First-principles data

1. C at the bcc Mo Σ9 (114)[1-10] symmetric tilt GB, area per solute atom of 0.84 nm²: r2SCAN meta-GGA (remark: not checked against measurements) free-surface segregation energy from an interstitial site in bulk Mo (negative if bound) (solute at its most stable site on either fracture surface) -2.40 eV